free-standing ZrO2 slab (parent phase: tetragonal P42/nmc, orientation: (101), cation layers: 6), indexed on a 3.6 × 3.6 × 5.2 Å cell, with 2 H2O taken up on each face, doped with 1 Si for Zr per 45 Å² cell, dopants in the middle layers
functional: r²SCAN+rVV10
remark: not checked against measurements; sensitive to the arrangement of H; the k-mesh can miss a band edge
ionisation energy I (mean of top and bottom faces): 6.85 eV
electron affinity E_vac − EC (avg. of both sides): 2.25 eV
calculated energy gap (counting any surface states): 4.6 eV

rutile TiO2, Pd_{Ti}, net spin 1 μB at charge -1 and 2 μB at charge -2
functional: DD-r²SCAN
remark: depends on the cell's size; the host also self-traps holes; from an extrapolated curve; such barriers missed their lab check, and real ones can be far lower
classical hole capture barrier at charge -2 from the configuration coordinate diagram: 0.21 eV

Σ41 (540)[001] symmetric tilt grain boundary in fcc Au
functional: LAK + Landauer transport
remark: the same calculation in r2SCAN missed its lab check; may depend on the cell's size
area-normalized resistance: 0.0954 fΩ m²
⟨R⟩, average electron reflection probability: 7.93 %
Landauer conductance per unit cross-sectional area: 0.8310 ×10¹⁵ S/m²

amorphous In-Ga-O with In:Ga = 3:1, O atom (neighbours Ga at 1.86 Å (which has 5 O), In at 2.15 Å (6 O), In at 2.15 Å (6 O), In at 2.27 Å (6 O)), defect-free, quenched sample 6
functional: r2SCAN meta-GGA
remark: not checked against measurements; a learned potential made the glass
initial-state O 1s core-level binding energy shift relative to the O average in the defect-free film: 0.02 eV

intermediate state in Si-N bond cleavage by HF2⁻(aq) in SiBN represented by the cluster Si(NH2)3-NHBH2, 3 further explicit waters, etchant at 1 mol/L, associative path; at this point: adduct
functional: B3LYP-D4/C-PCM
d(Si–N) for the bond to the leaving group: 1.834 angstrom
Si–F distance to the incoming group: 1.935 angstrom
angle between the newly bound group and the leaving group at the reaction center: 179 deg

protonolysis reaction MoI4 + (CH3)2NNH2 → Mo(CH3N(CH3)NH)I3 + HI in the gas phase
functional: r²SCAN-D4//ωB97X-D3(BJ)
remark: the same calculation in ωB97M-V missed its lab check on transition metals' reaction enthalpies
298 K reaction enthalpy: -1.8 kJ mol⁻¹

gaseous IrCl2(OH), name: dichloro(hydroxo)iridium
functional: binary-encounter-Bethe (BEB) theory on G0W0 levels//ωB97X-D3(BJ)
remark: not checked against measurements; a ground state's spin is unsure
total ionisation cross section σ_ion for 70 eV electrons: 15.3 Å²
total ionisation cross section σ_ion for 100 eV electrons: 14.9 Å²
total ionisation cross section σ_ion for 200 eV electrons: 11.9 Å²
total ionisation cross section σ_ion for 500 eV electrons: 7.02 Å²
total ionisation cross section σ_ion for 1000 eV electrons: 4.26 Å²

tetragonal GeO2, Au_{Ge}, charge 0, spin 1/2, about C2h symmetry, nucleus: Ge with 6 O at 1.82 to 1.93 Å, 2.94 Å from the atom with the most spin, mean of 2 alike
functional: HSE06 hybrid DFT
remark: the isotropic part lacks core polarization
germanium-73 hyperfine tensor eigenvalue closest to zero: 6.16 MHz
⁷³Ge A-tensor principal component (second largest in magnitude): 6.63 MHz
principal ⁷³Ge HFCC of greatest magnitude: 6.63 MHz

cubic Y2O3, (Vac_{Y} + Vac_{O}) complex, charge -2, spin 1/2, on the Y site with 6 O at a mean 2.28 Å, about C1 symmetry, nucleus: O with 4 Y at 2.25 to 2.30 Å, 6.26 Å from the atom with the most spin
functional: r²SCAN on HSE06 geometries
¹⁷O nuclear quadrupole coupling e²Qq/h: -0.88 MHz
atomic spin population (Voronoi partitioning): 0.012 electrons

perovskite (SrHfO3)_8 containing 1 Hf-site Zn and 2 Sr-site La, lowest arrangement found, stress-free, space group P1
functional: DFT (PBEsol)
remark: not checked against measurements
calculated energy gap: 3.4 eV

the reaction CHCHC* → CHC* + CH* on Ru/Si-terminated CsCl-type RuSi(110) precovered with 14.4 Si per nm², 0.97 nm² cell
functional: rev-vdW-DF2
remark: this method missed its lab check on clean surfaces' barriers; the barrier may be far too high, as the path may not begin at the reactant's lowest pose; the surface itself rearranges
activation energy from the adsorbed reactant: 2.00 eV
ΔEa,app (covered − clean), with gas-phase reference states: 0.26 eV

HfO2 layer on the (001) surface of silicon, added O atom (bonded to 1 H at 0.99 Å and 1 Si at 1.64 Å with an angle of 115°; 0.8 Å into the amorphous HfO2 from the interface) at a Si dangling bond (backed by three Si) with added OH (charge 0; 0.5 Å into the amorphous HfO2 from the interface) in a stack
functional: HSE06 hybrid DFT
remark: one small model of the interface
ground-state IAO charge of O: -0.85 e

elementary step Mo(HBr)(NH)Br3* → Mo(NH)Br3* + HBr* on the Mo/N termination of β-Mo2N(001)
functional: optB88-vdW//rev-vdW-DF2
remark: the same calculation in rev-vdW-DF2 missed its lab check
activation energy from the adsorbed reactant: 0.80 eV

polar Pca2₁ phase of HfO2 with 6.25 cat.% Al and 6.25 cat.% Ta, (001) film at 0% biaxial strain, one quasi-random Hf28Al2Ta2O64 cell, uniform polarization reversal with oxygen crossing the cation planes, through Pbcm
functional: HSE06 on r²SCAN+rVV10 geometries
remark: not checked against measurements
switching barrier Eb: 193.6 meV per formula unit

oxidation of the Ge–Si bond in the SiGe cluster model Ge(OH)2F-SiH3 by HO2⁻ in water, 3 further explicit waters, etchant at 1 mol/L, an alternative to the lowest path found, multistep oxidation
functional: ωB97M-V/SMD//B3LYP-D4
remark: this method missed its lab check; rough, as a constrained structure stands in for a saddle; ωB97M-V's barriers for Ge and SiGe are far above those from measured etch rates
Δ‡G at 25 °C (greatest increase from the reactants or any preceding local minimum): 91.6 kJ mol⁻¹

the transition state in the aqueous cleavage of the Si-H bond of Si(SiH3)3-H (a cluster model of silicon) by HF, 1 further explicit water, etchant at 1 mol/L, direct path with no adduct; at this point: Si-F forms, Si-H breaks and 2 H transfers
functional: B3LYP-D4/C-PCM
d(Si–H) for the bond to the leaving group: 1.602 angstrom
modulus of the imaginary frequency ωi: 83 1/cm
length of the forming Si–F bond: 1.736 angstrom
bond angle between the attacking and departing groups: 83 deg

Ta2C [P-3m1], Bi migration by the vacancy mechanism, on Ta's site, paired with a vacancy of Ta, rich limits set by the pure elements or spontaneous vacancies, ignoring other compounds
functional: RPBE on r²SCAN geometries
remark: the same calculation in r2SCAN missed its lab check; diffusion in real samples may be far faster
diffusion activation energy at the equilibrium vacancy concentration under Ta-rich conditions: 7.81 eV
diffusion activation energy at the equilibrium vacancy concentration under C-rich conditions: 6.82 eV

wurtzite BeO [P63mc], F on O's site next to interstitial H, charge 0, Cs symmetry
functional: r2SCAN meta-GGA
⟨d(H–Be)⟩ over 2 Be neighbors of the defect H: 1.379 angstrom
⟨d(F–Be)⟩ over 2 Be neighbors of the defect F: 1.561 angstrom
net integrated spin magnetization: 0 μB

electron-attachment-induced fragmentation of vapor-phase MoO2Cl2(AsH3) into MoO2Cl(AsH3)⁻ and neutral Cl
functional: CCSD(T)//ωB97X-D3(BJ)
remark: not checked against measurements; some of this molecule's thresholds have a large triples correction; a ground state's spin is unsure
thermodynamic threshold (T = 0 K): 1.60 eV

gas-phase abstraction Si(CH3)3(N(CH3)2) + O → Si(CH3)3(N(CH2)(CH3)) + OH
functional: r²SCAN-D4//ωB97X-D3(BJ)
298 K reaction enthalpy: -74.3 kJ mol⁻¹

lone Na ad-atom on Cu(110)
functional: transition-state theory on PBEsol with r²SCAN+rVV10's prefactor
remark: the same calculation in r2SCAN+rVV10 missed its lab check on barriers; the prefactor is assumed, and may be tenfold off
exchange rate per path with a surface atom at 25 °C: 0.079 s⁻¹
exchange rate per path with a surface atom at 100 °C: 37 s⁻¹
exchange rate per path with a surface atom at 250 °C: 41000 s⁻¹
exchange rate per path with a surface atom at 400 °C: 2e+06 s⁻¹

β-Ga2O3 [C2/m], Bi on Ga's site, octahedral Ga site, neutral, 1e20 defects/cm³
functional: r²SCAN + T-matrix and Boltzmann transport
remark: this method missed its lab check
mode-averaged phonon-defect scattering rate at ν = 1.5 THz: 210 ns⁻¹
mode-averaged phonon-defect scattering rate at ν = 2 THz: 97 ns⁻¹
mode-averaged phonon-defect scattering rate at ν = 3 THz: 140 ns⁻¹
mode-averaged phonon-defect scattering rate at ν = 4 THz: 76 ns⁻¹
mode-averaged phonon-defect scattering rate at ν = 6 THz: 79 ns⁻¹

[Ti(H2O)6]^3+ + NH2OH <=> [Ti(NH2OH)(H2O)5]^3+ + H2O (aqueous), ligand, in any protonation state: hydroxylamine
functional: LC-ωPBE-D3(BJ)/SMD//B3LYP-D4 with no outer waters
remark: the same calculation in ωB97M-V/SMD missed its lab check; the method's mean absolute error on like measurements is 10.4 log units
lg K for complex formation at 25 °C: 7.0

Pca2₁ HfO2 with 6.25% Ba on cation sites, compensated by vacancies on 3.12% of O sites, (111) film at +2% biaxial strain, one quasi-random Hf30Ba2O62 cell, uniform polarization reversal with oxygen crossing the cation planes, through Pbcm
functional: DFT-LDA
remark: the same calculation in r2SCAN+rVV10 missed its lab check; real films switch at far lower fields
intrinsic coercive field from max. dE/dP along the path, forward switching: 17.0 MV/cm
intrinsic switching field from the maximum slope of the energy path, backward: 17.4 MV/cm

a bilayer of PtSSe (S-Pt-Se from the bottom) in AbC BaC stacking, sites lettered from the bottom, anions in capitals
functional: rev-vdW-DF2
remark: not checked against measurements; sensitive to the choice of valence shells
energy measured from that of the AbC AcB stacking sequence: -11.85 meV per unit cell
distance from the top atomic plane of the lower layer to the bottom atomic plane of the upper layer: 2.770 angstrom

AlCl3 adsorbed on Al/Sc-terminated Al3Sc(111) precovered with 16.4 Al per nm², 1.16 nm² cell
functional: RPBE//rev-vdW-DF2
remark: the same calculation in rev-vdW-DF2 missed its lab check on clean surfaces; the surface itself rearranges; an adsorbed state may be short-lived
E_ads (negative if bound): -1.00 eV
ΔE_ads relative to the clean surface (positive = weaker adsorption): -0.10 eV

an O dangling bond (backed by one Hf) near the interface of amorphous HfO2 on monolayer MoS2, 1.4 Å into the amorphous HfO2 from interface 1, total charge 0, reaction: O-H + H′2 → O-H′ + HH′
functional: r²SCAN+rVV10
remark: one path at one site in one model; not checked against measurements
reaction energy: 0.00 eV

N diffusion along the coincidence interface of Mo(110) with N-terminated TiN(111), matched at 14:13 surface cells, rotated by 0.8°, TiN strained by 0.2% and -2.7%
functional: DFT (PBEsol)
remark: the same calculation in r2SCAN missed its lab check; an idealized interface
Ea along [-111], with any defect formation energy included: 2.12 eV
Ea along [1-12], with any defect formation energy included: 2.12 eV
activation energy in the easiest direction minus the bulk value: 1.33 eV
Qgb,min − Q_bulk + E_seg: -0.37 eV

amorphous Ga-Zn oxide (Ga:Zn = 2:1), O atom (bonded to 2 Ga and 1 Zn; 2.72 Å from the defect) at an O vacancy holding two H (charge +2; as one H on metal and a hydroxyl; the missing O was bonded to 2 Ga and 2 Zn; nearest metals Ga at 1.7 Å, Ga at 2.3 Å, Zn at 2.4 Å, Zn at 2.5 Å and Ga at 3.5 Å)
functional: HSE06 on r²SCAN geometries
remark: such values missed their lab check; a learned potential made the glass
¹⁷O NMR quadrupolar coupling parameter C_Q: 5.00 MHz

a Si vacancy near the interface of SiO2 on relaxed Si0.5Ge0.5(001), 0.8 Å into the Si0.5Ge0.5 from interface 2, at a site bonded to 1 Ge + 2 O + 1 Si, Fermi level at the VBM of Si0.5Ge0.5, against Si
functional: HISS
remark: one site in one model; not checked against measurements
formation energy of the 0 charge state: 3.16 eV

monoclinic ZrO2 [P21/c, monoclinic], W_{i}
functional: r²SCAN with HSE06 band edges
remark: a lower state may be missing; spin-orbit coupling matters here, and is left out; less sure for a partly filled d or f shell; a charge may not be stable; the host's gap may be too narrow
transition level ε(0/-) measured from the VBM: 4.68 eV
transition level ε(0/-) measured down from the CBM: 0.53 eV
transition level ε(-/2-) measured from the VBM: 4.76 eV
transition level ε(-/2-) measured down from the CBM: 0.45 eV

reactant complex of the gas-phase oxidative addition CuCp + H2O → CuHCp(OH), singlet
functional: ωB97X-D3(BJ)
S − ΣS(free reactants) at 298 K, 1 bar: -100.7 J/(mol K)
Σq_Hirshfeld (atoms of reactant 1): -0.17 e